Calculated properties

| formula | system | functional | remark | result |
|---|---|---|---|---|
| unsupported 6-cation-layer (001) slab cleaved from ferroelectric o-HfO2 (Pca21) | polar axis c, each side gains 1 H2O for every 26 Å² cell, face names follow the film's polarization when cut | one-shot HSE06 on r2SCAN+rVV10 orbitals and geometries | not checked against measurements; the film left that phase as it relaxed, and what it became depends on the search; sensitive to the arrangement of H; the k-mesh can miss a band edge | electron affinity (polarization's positive face) 1.49 eV; electron affinity (polarization's negative face) 1.96 eV |
| freestanding (110)-oriented tetragonal Hf0.5Zr0.5O2 (P42/nmc) thin film with a thickness of 6 cation layers | Miller indices referred to a 3.6 × 3.6 × 5.2 Å cell, alternating Hf and Zr planes, 2 O adsorbed as peroxide per 26 Å² cell on each surface | r2SCAN+rVV10 | not checked against measurements; it may have no barrier to the lower form; only metastable; the k-mesh can miss a band edge | electron affinity (from the bulk band edge, mean of both faces) 3.67 eV |
| unsupported (111) thin film of brookite-phase TiO2 with 6 cation layers | bare slab, Miller indices for a 9.2 × 5.4 × 5.1 Å cell | one-shot HSE06 on r2SCAN+rVV10 orbitals and geometries | not checked against measurements; one-shot gaps come out too wide in this compound; the k-mesh can miss a band edge | electron affinity (from the bulk band edge, mean of both faces) 4.05 eV |